First-principles data

Q: What does DFT (r2SCAN) give for InGa2PAs2 (space group I-4m2)?
A: The lowest optical phonon at the zone centre (negative if imaginary) is 60.83 cm⁻¹, the mean lattice thermal conductivity at 300 K is 20.00 W/(m K), the lattice thermal conductivity across the c axis at 300 K is 21.54 W/(m K) and the mean lattice thermal conductivity at 300 K with a single isotope of each element is 20.18 W/(m K).

Q: What does DFT (LDA) give for Li2GeN2 (space group I4/mmm)?
A: The volume is 14 Å³/atom.

Task: estimate the rev-vdW-DF2 result for Ta2Mo5 (space group I4/mmm).
Answer: density of states within about 0.2 eV of the Fermi level 0.558 states/eV per atom

Q: What does hybrid DFT (HSE06) give for Ir (space group Cmcm)?
A: The density of states within about 0.4 eV of the Fermi level is 0.954 states/eV per atom and the highest zone-centre vibration of the computed cell is 187.9 cm⁻¹.

Q: What does DFT (r2SCAN) give for Ga4Al2PSb5 (space group P3m1)?
A: The lowest optical phonon at the zone centre (negative if imaginary) is 31.65 cm⁻¹.

Q: What does PET-MAD-S 1.6 (machine-learned potential) give for MgHgZn3Se5 (space group R3m)?
A: The shear modulus (Hill average) is 22.51 GPa, the Young's modulus (Hill average) is 59.26 GPa, the elastic constant C11 is 86.63 GPa, the elastic constant C12 is 37.14 GPa, the elastic constant C13 is 33.55 GPa and the elastic constant C33 is 103.4 GPa.

Q: What does MACE-MPA-0+D3(BJ) (machine-learned potential) give for Zn2Cd2SeTe3 (space group Amm2)?
A: The highest zone-centre vibration of the computed cell is 183.8 cm⁻¹.

Q: What does PET-OMAD-S (machine-learned potential) give for Mg3CdZn4Se8 (space group P3m1) (remark: without LO-TO splitting)?
A: The top optical phonon is 323 cm-1.